We ran r²SCAN on YUAsO in P4/nmm and found that its nearest-neighbour U–O distance is 2.40 Å and its nearest-neighbour Y–As distance is 2.89 Å.

We ran r²SCAN on Ba9Pb3N2 in P-3m1 and found that its ε_1 at 633 nm is 12 and its optical dielectric constant (imaginary part, 633 nm) is 17.